Simulation summary

When a Pca2_1 Hf₀.₅Zr₀.₅O₂ (011) slab in vacuum (8 cation layers) (polar axis: c, ordering: alternate Hf/Zr planes, surface substitution: O → NH, count on each face: 3 per 37 Å² cell) is calculated with PBEsol on r²SCAN+rVV10 geometries (remark: not checked against measurements; includes the effect of the field from its faces' net charge; the bare film is only metastable; it may have no barrier to the lower form; only metastable), the substitution energy relative to the clean slab, per O replaced by NH, with NH₃ as reactant and H₂O as by-product (negative if exothermic) is 0.901 eV. We ran r²SCAN+rVV10 on a Pca2_1 ZrO₂ (100) slab in vacuum (6 cation layers) (polar axis [001], H₂O-covered surfaces (3 H₂O/26 Å² each)) (remark: this method missed its lab check; the bare film is only metastable) and found that its reaction energy per H₂O taken up by the bare film (negative if exothermic) is -1.235 eV. When a free-standing HfO₂ slab (parent phase: tetragonal P42/nmc, orientation: (112), cation layers: 8) (indices referred to a 3.6 × 3.6 × 5.2 Å cell, 1 O adsorbed as peroxide per 36 Å² surface cell on each side) is calculated with r²SCAN+rVV10 (remark: not checked against measurements; the bare film is only metastable), the peroxide formation energy per added O, referenced to the clean slab and O₂ (negative = exothermic) is -0.732 eV and the change in ionization potential relative to the bare film (from the bulk VBM, averaged over both surfaces) is 1.34 eV.